Calculated properties

revPBE run on CoNiGeSi (space group P21) finished: calculated band gap = 0.00 eV
RPBE run on CsRbCd2F6 (space group Fm-3m), -1% uniaxial strain along [111] finished: calculated band gap = 3.36 eV